Computed values

1. orthorhombic FePd₂Pt (Fmmm), ferromagnetic (010) sheets with alternating magnetization: DFT (PBE) density 13.07 g/cm³, average nearest-neighbor distance 2.719 angstrom